First-principles data

r²SCAN+D3(BJ) gives Cu substituting for Ta (site 1 of 2) in 6R-TaSe2 in R3m (1 in 8) (remark: doubtful: the cells may differ in a second way, such as a distortion that only some of them made, so their differences needn't come from the stated change) a N(E) within ~0.4 eV of EF of 0.506 states/eV per atom.

GGA-PBEsol gives a Sb_Al center (6-fold site) in delta-Al3Ni2 in P-3m1 (site fraction 1/18) a N(E) within ~0.4 eV of EF of 0.267 states/eV per atom.

GGA-PBEsol gives Ag5Cu4 in P31m a N(E) within ~0.4 eV of EF of 0.258 states/eV per atom.

HSE06 gives LaYAgAl in P4mm a N(E) within ~0.4 eV of EF of 0.550 states/eV per atom.

rVV10 gives Sn substituting for In in In2Bi2Te5 in P-3m1 (1 in 8) (remark: doubtful) a N(E) within ~0.4 eV of EF of 0.392 states/eV per atom.

HSE12s gives a Cl_S center (site 2 of 2) in Y6SbP2S3 in P-1 (site fraction 1/9) a N(E) within ~0.4 eV of EF of 0.290 states/eV per atom.

HSE06 gives a Ge_Sb center in Hf3Ti7Ga3Sb3 in P-62m (site fraction 1/6) a N(E) within ~0.4 eV of EF of 0.441 states/eV per atom.

HSE06 predicts that an In_Pd (q = 0) center in Sc4Pd2CuIn in R-3m (32-atom simulation cell) has a N(E) within ~0.4 eV of EF of 0.495 states/eV per atom.

HSE06 gives a neutral Zr vacancy (site 3 of 3) in ZrTaC2 in P3m1 (36-atom cell) a N(E) within ~0.4 eV of EF of 0.196 states/eV per atom.

HSE06 predicts that a neutral V vacancy (next to 4 Co and 4 V) in V5Co in Cmmm (36-atom cell) has a N(E) within ~0.4 eV of EF of 0.738 states/eV per atom.

GGA-PBEsol predicts that Ti2MoC2Si in P-6m2 has a N(E) within ~0.4 eV of EF of 0.421 states/eV per atom.

HSE06 gives a neutral Mg vacancy (next to 1 Ir, 3 Mg and 3 Pd) in Mg6IrPd2 in P-3m1 (36-atom cell) a N(E) within ~0.4 eV of EF of 0.339 states/eV per atom.

vdW-DF2 gives a Rh_Pd (q = 0) center in RhPdZnGa in P4mm (32-atom simulation cell) a N(E) within ~0.4 eV of EF of 0.326 states/eV per atom.

r²SCAN+D3(BJ)-ATM predicts that In3Ga2Te5 in C2/m has a N(E) within ~0.4 eV of EF of 0.396 states/eV per atom.

LDA predicts that an Ir_Co center in TaRuCoAl in F-43m (site fraction 1/8) has a N(E) within ~0.4 eV of EF of 0.717 states/eV per atom, a spin polarisation in the vicinity of the Fermi level of 12.10 %, a total magnetic moment per cell of 3.662 μ_B and a maximum local spin moment of 0.808 μ_B.

vdW-DF-cx predicts that Bi substituting for Mg in Ca3MgN in Pm-3m (1 in 8) has a N(E) within ~0.4 eV of EF of 0.664 states/eV per atom.